Calculated properties

Crystal	Case	Functional	Bond distance d(C–F) [Å]	Shortest carbon–carbon bond length [Å]	Maximum carbon-carbon bond distance [Å]	Bond distance d(C–H) [Å]
gaseous PhCF3⁺	doublet, cation of: trifluoromethylbenzene	ωB97X-D3(BJ)	1.339	1.368	1.526	1.093